DFT results

Crystal	Space group	Case	Functional	Remark	ΔEb for electron capture, q = 0 (classical, from potential energy curves along the configuration coordinate) [eV]	Eb (Marcus), electron capture, q = 0 [eV]
monoclinic hafnia	P2_1/c	F–H defect pair (F_i–H_i), N↑ − N↓ equivalent to 0 μB at q = 0 and 1 μB at q = -1	DD-r²SCAN	one charge is never the lowest (negative U); from an extrapolated curve; such barriers missed their lab check, and real ones can be far lower	0.07	0.07